DFT results

## ordered Zr₀.₁₂₅Ti₀.₈₇₅Si (Pmmm, no. 47)
DFT (LDA) results
volume: 14.3 Å³ per atom